Calculated properties

Mn2CoNi [P4/mmm, No. 123] was studied in DFT (PBEsol), where its atomic volume equals 11.5 Å³ per atom.

Within vdW-DF-cx, IrCu [R-3m, No. 166] is found to have an atomic volume of 13.0 Å³ per atom.